Computed values

Calculations on a neutral Y vacancy (next to 12 Ni and 4 Y) in Y3HfNi8 (R3m) (36-atom cell, from the pure elements) with WC (remark: doubtful: it includes the strain energy of another functional's geometry) yield a formation energy of 0.6 eV.
Calculations on Au_{Al}⁰ in LaAu₂AgAl₂ (P3̄m1) (24-atom cell, chemical potentials of the pure elements) with HSE (remark: doubtful: it includes the strain energy of another functional's geometry) yield a formation energy of 0.7 eV.
With HSE, we obtain for Liᵢ⁰ in LaY₃O₆ (R3) (30-atom cell, chemical potentials of the pure elements) (remark: doubtful: it includes the strain energy of another functional's geometry) a formation energy of 1.8 eV.
With HSE, we obtain for a neutral Sn vacancy in NaBaAgSnS4 (I-4) (32-atom cell, from the pure elements) (remark: doubtful: it includes the strain energy of another functional's geometry) a formation energy of 6.1 eV.